Simulation summary

1. O_ad on Al3Ti(110) (Al termination), weakest-bound O at 10.0 atoms/nm² (7/cell), most stable site, others still adsorbed: rev-vdW-DF2 (remark: the layer reconstructs the surface, and other reconstructions may be lower; metastable, as a structure with one of the layer's atoms under the surface lies lower) height h of O above the top atoms of the bare surface -0.13 Å, shortest d(O–Al) 1.79 Å, shortest d(O–Ti) 1.97 Å, distance d_O–O to the nearest neighbouring O of the overlayer 2.86 Å, QTAIM charge of O -1.57 e